Simulation summary

RPBE//r²SCAN+rVV10 run on clean Si(001)-2x1, reaction AsH2C(CH3)3(g) → AsHC(CH3)3* + H* (dissociative adsorption) at the two atoms of one dimer (bare Ge and bare Ge), surface supercell of 2.36 nm² (remark: r2SCAN+rVV10 missed its lab check on barriers) finished: Ea (relative to the adsorbed state) = 0.73 eV, ETS − E(separated reactants) = 0.29 eV, activation energy for the back reaction = 1.03 eV
CCSD(T) with measured sublimation enthalpies and rev-vdW-DF2's formation energy of the solid run on reaction Ni(dmap)2(g) + 6 SiH2Cl2(g) → NiSi2(s) + 2 CH3N(CH3)CH2C(CH3)O(g) + 4 SiHCl3(g) + 5 H2(g), dmap: 1-dimethylamino-2-propoxide finished: reaction enthalpy ΔH at T = 298 K = -0.31 eV
r²SCAN+rVV10 run on bare molybdenum(110), reaction Mo(PhEt)2 → Mo(PhEt)* + PhEt* (Mo(PhEt)2 = bis(ethylbenzene)molybdenum) at a full inhibitor layer of ethanol (bound by EtOH → C2H5O* + ½ H2; 5.9 per nm²), supercell area of 1.54 nm² (remark: not checked against measurements; the inhibitors move aside, over an unknown barrier) finished: ΔEr for forming the adsorbed products from the non-interacting reactants = -0.09 eV
r²SCAN+rVV10 on rescaled r²SCAN geometries run on Ti5Si3 (P6_3/mcm, no. 193), interstitial O atom (O_i), lowest-energy site, O coordinated by 6 Ti, O from H2O with H2 released (remark: not checked against measurements) finished: heat of solution without zero-point correction = -3.39 eV, solution energy E_sol with r²SCAN ZPE = -3.63 eV